Computed values

Q: What does r2SCAN meta-GGA give for Tl6Si2O7 (P-3)?
A: The calculated band gap is 1.78 eV.

Q: What does r2SCAN meta-GGA give for CdScTeS (I4/mmm)?
A: The calculated band gap is 0.00 eV.

Task: estimate the r2SCAN meta-GGA result for Y3AsSe3 (I4_132).
Answer: calculated band gap 0.87 eV

Q: What does r2SCANh give for Ag32Pt(SO4)8Te7 (R3)?
A: The calculated band gap is 1.87 eV.